DFT results

r²SCAN gives AgAu5Sb6 (C2/m) an electric field gradient V_zz at Ag of 0.89 ×10²¹ V/m².
HSE06 gives the point defect H(i) in chalcopyrite cadmium silicon diarsenide an E(+/-) - E_VBM of 0.91 eV and an E_CBM - E(+/-) of 0.52 eV.
HSE06 + spin-orbit coupling predicts that GaAs/InAlP (56.25% In), coherently strained to (110)-oriented GaAs has an electron barrier from GaAs into In0.5625Al0.4375P of 0.193 eV.
r2SCAN + spin-orbit coupling predicts that FePd5Te (P4/mmm) has a magnetocrystalline anisotropy K of -0.073 MJ/m³ and an anisotropy energy E_ani of -0.053 meV per magnetic atom.
HSE06 + spin-orbit coupling predicts that free holes in LuCuS2 (P3m1) has a thermopower at 600 K for a doping level of 1e+18 cm⁻³ of 664 μV/K, a thermopower at 600 K for a doping level of 1e+19 cm⁻³ of 466 μV/K, a thermopower at 600 K for a doping level of 1e+20 cm⁻³ of 274 μV/K and a thermopower at 600 K for a doping level of 1e+21 cm⁻³ of 107 μV/K.
r²SCAN predicts that the 193Ir Mössbauer spectrum of IrPd2Bi4 (C2/m) has a ΔE_Q(Ir) of 0.67 mm/s, an electric field gradient V_zz at Ir of 4.22 ×10²¹ V/m² and a quadrupole asymmetry parameter for iridium of 0.47.
r2SCAN with HSE06 band edges predicts that N on O's site in YP5O14 (C2/c) (site 8f at 0.24 0.24 0.64, in the growth that favours it most) (remark: further charges may be stable) has a defect formation energy E^f for a mid-gap Fermi level of 0.93 eV.
r2SCAN with HSE06 band edges gives the point defect O(N) in strontium cyanate (R3c) (site 18b at 0.04 0.13 0.38, in equilibrium with the phases into which the crystal would decompose) a defect formation energy ΔH_D,q (q = +1, E_F = E_V) of -0.97 eV.
HSE06 gives the Sn 3d5/2 core level of SnGe (F-43m) a Fermi-level-referenced binding energy (BE) of 482.58 eV.
r²SCAN gives ordered Ba1.5Ca0.5Zn (P4/mmm) a plasma energy ħω_p of 2.48 eV, a √⟨v_F²⟩ of 3.35 ×10⁵ m/s, a ρ_0λ product of 28.5 ×10⁻¹⁶ Ω m², a minimum unscreened plasma frequency of 1.78 eV, a maximum Drude plasma frequency of 2.77 eV and a ρλ product along the best axis of 23.2 ×10⁻¹⁶ Ω m².
r²SCAN gives the 197Au Mössbauer spectrum of Mn3Pt4Au (Pmmm) a ΔE_Q(Au) of 0.90 mm/s, an electric field gradient V_zz at Au of 8.12 ×10²¹ V/m² and a quadrupole asymmetry parameter for gold of 0.55.
r²SCAN predicts that HfIrAl5 (P4/mmm) has an electric field gradient V_zz at Ir of 9.00 ×10²¹ V/m² and a quadrupole asymmetry parameter for iridium of 0.00.
r²SCAN gives Y3AlVS7 (P63) a Weiss temperature of -297 K and a minimum spin-wave velocity of 0.79 km s⁻¹.
HSE06 predicts that the point defect Ba(Cs) in Cs2Ni3S4 (P63/mmc) (remark: further charges may be stable) has an E(+/0) - E_VBM of 1.24 eV and an E_CBM - E(+/0) of 1.14 eV.
r²SCAN gives BaAu2Al2 (I4/mmm) an abs(C_Q) for Au of 54.6 MHz and a position of the highest-frequency peak in the gold NQR spectrum of 27.3 MHz.
r2SCAN + spin-orbit coupling predicts that free holes in Bi2TeI (R-3m) (remark: The undoped crystal's own electrons and holes change the coefficient by 10 μV/K or more up to 10²⁰ per cm³ at 300 K, up to 10²⁰ at 600 K and up to 10²¹ at 900 K, and the second set's often at heavier doping and lower temperature too. Those values, of which some even have their sign reversed, hang on the overlap, and on giving electrons and holes the same relaxation time. r2SCAN can close a real gap. HSE06 gives these bands no gap) has a thermopower at 900 K for a doping level of 1e+18 cm⁻³ of -3 μV/K and a thermopower at 900 K for a doping level of 1e+19 cm⁻³ of -2 μV/K.
r²SCAN gives the 197Au Mössbauer spectrum of BiAuO2 (P21/m) a ΔE_Q(Au) of -3.81 mm/s, an electric field gradient V_zz at Au of -35.9 ×10²¹ V/m² and a quadrupole asymmetry parameter for gold of 0.05.
r2SCAN+rVV10 with HSE06 band edges predicts that indium-site praseodymium in In$_2$MoO$_4$(TeO$_3$)$_2$ (P2$_1$/c) (4e (0.03, 0.21, 0.19), under optimal growth conditions for forming this defect) has a defect formation energy ΔH_D,q (q = +1, E_F = E_V) of -0.13 eV and a defect formation energy ΔH_D,q (q = 0, E_F = E_V) of 0.68 eV.
r²SCAN predicts that a-Mo49W20Hf18Al13 (remark: a learned potential made the glass) has a Young's modulus E of 132.505 GPa.
r²SCAN gives Ba4MgSbO8 (Cmmm) an average Bader volume per Ba atom of 23.5 Å³, an average Bader volume per Mg atom of 4.7 Å³, an average Bader volume per Sb atom of 8.8 Å³ and an average Bader volume per O atom of 14.6 Å³.
r²SCAN gives SrIrZn3 (P4/nmm) an electric field gradient V_zz at Ir of -11.4 ×10²¹ V/m² and a quadrupole asymmetry parameter for iridium of 0.00.
r²SCAN predicts that Ag4ZnPd3O8 (C2/m) has a shear modulus G of 28.1 GPa, an elastic modulus of 78.9 GPa and a universal anisotropy factor A_U of 4.4.
HSE06 + spin-orbit coupling gives free holes in La2CoAlO6 (R-3) a max. power factor/τ (T = 300 K) of 27 ×10¹⁰ W/(m K² s), a max. power factor/τ (T = 600 K) of 36 ×10¹⁰ W/(m K² s) and a max. power factor/τ (T = 900 K) of 36 ×10¹⁰ W/(m K² s).
r²SCAN predicts that amorphous Al2O3 deposited on ML WS2 (remark: a learned potential made the glass; this method failed its lab check) has a density ρ of the insulating film of 3.015 g/cm³ and an optical dielectric constant of the insulator of 2.713.